Calculated properties

## Y3Ru2Rh (space group Cmmm, #65)
DFT-r2SCAN results
Y–Ru nearest-neighbor distance: 2.92 Å
Y–Rh nearest-neighbor distance: 2.95 Å